Computed values

HISS gives InAl3P2Sb2 (space group P3m1) a calculated lowest direct band-gap energy E_dir of 1.337 eV and a hole effective mass mh* harmonically averaged over directions of 0.276 m0. TM gives MgPb3S4 (space group C2/m) a calculated lowest direct band-gap energy E_dir of 1.288 eV. RS-DDH gives YScAl2N4 (space group P4/mmm) a calculated lowest direct band-gap energy E_dir of 1.685 eV. PBEsol gives LiTlSSe (space group I212121) a calculated lowest direct band-gap energy E_dir of 1.005 eV. When GeO2 (P42/mnm) is measured, the band gap is 4.68 eV (rutile). HSE06 gives rutile GeO2 a calculated lowest direct band-gap energy E_dir of 3.820 eV and a relative total energy (Pa-3 phase taken as zero) of -249.3 meV/atom. r2SCAN0 predicts that Na4ZnAs2 (space group R-3m) ((0001) biaxial strain, ε∥ = -2.4%, ε⊥ = 0) has a calculated lowest direct band-gap energy E_dir of 2.302 eV. r2SCANh+SOC predicts that LaTaO4 (space group I4_1/a) (1.5 GPa) has a calculated lowest direct band-gap energy E_dir of 6.240 eV. r2SCAN+SOC predicts that Sn2GeSi5 (space group R3m) (remark: doubtful: the gap is so narrow that the bands may be crossed or inverted) has a calculated lowest direct band-gap energy E_dir of 0.302 eV. DD-RSH-CAM+SOC gives Ca2C3 (space group Pnnm) a calculated lowest direct band-gap energy E_dir of 3.201 eV. GW (G0W0 from PBE) gives HfSn2S5Se (space group Cm) a calculated lowest direct band-gap energy E_dir of 1.622 eV. B3PW91 predicts that Zn2GaAl3O8 (space group R-3m) ((0001) biaxial strain, ε∥ = +2.4%, ε⊥ = 0) has a calculated lowest direct band-gap energy E_dir of 5.365 eV. HSE06 gives Zn2SnTe2Se2 (space group P2) a calculated lowest direct band-gap energy E_dir of 0.665 eV. TASK predicts that Cd2SSe (space group P-4m2) (+3% (110) biaxial strain) has a calculated lowest direct band-gap energy E_dir of 2.044 eV. HISS predicts that Cd3Hg2SSe4 (space group R3m) has a calculated lowest direct band-gap energy E_dir of 0.930 eV. BEEF-vdW gives Rb4KH5 (space group R-3m) ((0001) biaxial strain, ε∥ = -3%, ε⊥ = 0) a calculated lowest direct band-gap energy E_dir of 3.215 eV. HSE06 gives LuNbO4 (space group P2/c) a calculated lowest direct band-gap energy E_dir of 5.222 eV.